{"formula": "reaction Ru(CH3)Cl3* + H* → RuCl3* + CH4* on the Ru(0001) surface", "xc": "rev-vdW-DF2", "remark": "the saddle is only one stage's, and another may be higher; DFT didn't follow the whole path", "Ru-C distance in the transition state (breaking bond) [Å]": 2.15, "C-H distance in the transition state (forming bond) [Å]": 1.49, "magnitude of the transition state's imaginary frequency (rigid slab) [cm-1]": 480, "net Bader charge on the adsorbate in the transition state [e]": -0.85, "zero-point correction to the forward barrier [eV]": 0.04}